C on Si's site with added H near the interface of pseudomorphic Si0.75Ge0.25 on Si(001), within Si0.75Ge0.25, 3.4 Å from interface no. 1 / hybrid DFT (HSE06) (remark: one site in one model) / net spin polarization N↑ − N↓ in charge state +1: 0.00 Bohr magnetons
excess Mo atom in non-crystalline As2Se3, averaged over cells with only the lowest-energy site of each counted / DD-PBE0 on r²SCAN geometries (remark: not checked against measurements; a learned potential made the glass; the guest binds to a flaw of the glass in some cells; inside a band) / transition level (5+/4+) above Ev: -0.26 eV / transition level (4+/2+) above Ev: -0.04 eV
β-Si3N4(0001) surface terminated with 6.0 NH2 and 6.0 NH per nm², band of the C-N stretch of N bonded to C and Mo (mixed with the Mo-N stretch of N bonded to C and Mo; the higher in wavenumber of 2 such; one mode per cell) at the reacting site after the step N-H* + Mo(NtBu)2(NMe2)2 → N-Mo(NtBu)2(NMe2)* + HNMe2, cell area 1.5 nm² / DFT-PBEsol (remark: the product may have lower forms) / avg. bond length (stretching bonds): 1.435 Å
surface reaction AlH2(CH3)* → AlH2* + CH3* on θ-phase CuAl2(101) (Al/Cu termination) / RPBE//rev-vdW-DF2 (remark: this method puts whole depositions too far uphill) / ΔE of reaction with adsorbates at infinite separation: 0.34 eV
baddeleyite-type HfO2, Nb_Hf-F_i complex, q = +1, S = 1/2, approximately C1 symmetry / PBEsol on HSE06 geometries / total net spin on fluorine atoms: 0.11 electrons / total net spin on hafnium atoms: -0.01 electrons / total net spin on niobium atoms: 0.00 electrons / total net spin on oxygen atoms: 0.91 electrons
(2×1)-reconstructed Si(100) surface with one Si–OH and one Si–H per dimer, all Si–OH on the same side of the row, B atom (bonded to 3 C, and to O of the surface) of intact adsorbed BMe3, at a coverage of 0.85/nm² / PBEsol ΔSCF on r²SCAN+rVV10 geometries (remark: its lab check passed, but had no case like this; the surface is metastable, as it has a lower form) / binding energy Eb of the boron 1s level with respect to the vacuum level of the surface without adsorbates (calibrated to one measured line): 193.69 eV
reactant complex of the gas-phase abstraction Ru(CH2CHCHCH2)(PhEt) + NH2 → Ru(cyclo[C(CHCH3)CHCHCHCHCH])(CH2CHCHCH2) + NH3, doublet; PhEt: ethylbenzene / ωB97M-V//ωB97X-D3(BJ) (remark: not checked against measurements) / H − H(separated reactants) at 298 K: -19.6 kJ mol⁻¹
cubic zinc-blende AlN with 16.7% of the cations substituted by Ga and 16.7% by Y, no applied stress, one SQS realization with cell contents Al32Ga8Y8N48 / r²SCAN+rVV10 (remark: not checked against measurements) / lattice parameter a: 4.527 Å
hydroxylated α-Al2O3(0001), with 15.3 bridging OH per nm², band of the rock of CH3 bonded to C (mixed with the bend of OH bonded to two Al; 5 modes per cell) at the reacting site after the step Ru(dmbd)(CO)3 → Ru(dmbd)(CO)2* + CO (dmbd = 2,3-dimethylbutadiene), 1.4 nm² cell / rev-vdW-DF2 (remark: such values missed their lab check in r2SCAN+rVV10; the product may have lower forms) / intensity-weighted band center in the harmonic approximation: 987 cm^-1
reaction Hf(CH3)2Cp2* + H* → Hf(CH3)Cp2* + CH4* on Si-terminated HfSi(210) (axes b < c < a) / rev-vdW-DF2 (remark: this method puts whole depositions too far uphill) / ΔE of reaction with adsorbates at infinite separation: -0.89 eV
H2 on clean In0.5Ga0.5As(110), undissociated, 0.69 molecules/nm² / r²SCAN+rVV10 (remark: the alloy is an ordered stand-in) / energy cost of deforming the surface to its adsorbed geometry: 0.00 eV / adsorbate contribution to the deformation energy: 0.00 eV / adsorbate-surface interaction energy E_int at the adsorbed geometry: -0.09 eV / nonlocal dispersion contribution to the adsorption energy: -0.04 eV / change in vibrational zero-point energy (ZPE) due to adsorption: 0.05 eV / highest harmonic ν̃ of the adsorbate: 4318 cm^-1
Ru(0001) slab with H adatoms in threefold fcc sites at full monolayer coverage, surface Ru atom (bonded to 2 H and 9 Ru; level with the adsorbate-free surface's top heavy atom) beside reacted SiH2(NHtBu)2 (turned into C8H23N2Si (with H from the slab, on Ru)), at a coverage of 0.63/nm² / RPBE ΔSCF on r²SCAN+rVV10 geometries (remark: its lab check passed, but had no case like this; other products may be lower) / Ru 3d5/2 binding energy (referenced to the Fermi level, calibrated to one measured line): 279.68 eV / Ru 3d5/2 chemical shift referenced to the substrate's own Ru 3d5/2 line: -0.32 eV